Within HSE06 (partly with r2SCAN force constants) + T-matrix, a W-for-Si substitution in zinc blende GeSi [No. 216] (ordered configuration, charge state 0, spin S = 2/2) (remark: not checked against measurements; leaves out scattering by the defect's spin or reorientation; from a small supercell, whose images affect the defect strongly; the real, disordered material conducts heat much less well) is found to have a lowest-lying phonon scattering resonance frequency, phase-shift derived, sharp or broad of 1.9 THz.